IrSi (space group Pnma), dissolved Co, rich limits set by the pure elements or spontaneous vacancies, ignoring other compounds by RPBE on r²SCAN geometries (remark: the same calculation in r2SCAN missed its lab check) -> Q (V_Ir mechanism, equilibrium, Ir-rich, from the most stable site) 4.15 eV, Si-rich equilibrium activation enthalpy of diffusion via V_Ir, with its most stable site as the zero of energy 2.82 eV